Calculated properties

| formula | case | theory | result |
|---|---|---|---|
| the product complex of the gas-phase ligand exchange Al(CH3)3 + Si2H6 → AlH(CH3)2 + CH3SiH2SiH3 | singlet | ωB97X-D3(BJ) | Si–C distance (bond formed in the reaction) 1.87 angstrom; Mayer bond order of the new Si–C bond made by the reaction 1.14 |
| gaseous SiEtCl⁺ | doublet, cation of: chloro(ethyl)silicon | ωB97X-D3(BJ) | centre-to-ligand Si–C distance 1.872 angstrom; distance between the silicon and chlorine atoms 1.970 angstrom; C–Si–Cl angle 118 ° |